First-principles data

r²SCAN gives Ga$_{2}$La$_{2}$Rh$_{3}$ (space group Cmcm) a DOS at the Fermi level of 0.47 per eV per atom. r²SCAN gives Fe$_{2}$MnSi (space group P4/mmm) a DOS at the Fermi level of 0.30 per eV per atom.